| formula | symmetry | method | average volume per atom [Å3/atom] |
|---|---|---|---|
| tetragonal Ba2HfNbO6 | P4/mmm, #123 | PBEsol | 13.9 |
| trigonal LaY | P3m1, #156 | MACE-MPA-0 (machine-learned potential) | 34.9 |